Task: estimate the MACE-MPA-0 (machine-learned potential) result for η-AuSn4 (Ccce).
Answer: formation energy from the elements -0.08 eV atom⁻¹
In experiments on AuSn4 (η, Aea2), the formation enthalpy is -38.7 kJ/mol, or -0.0802 eV/atom (273 K).

Task: estimate the MACE-MPA-0 (machine-learned potential) result for MoGeSi (I4mm).
Answer: bulk modulus B 189 GPa

Q: What does PBEsol give for La2YCu3O6 (C2/m)?
A: The mean atomic volume is 16.8 Å³/atom.

Q: What does LDA give for CuAg2C3N3Se3 (Cm)?
A: The mean atomic volume is 21.7 Å³/atom.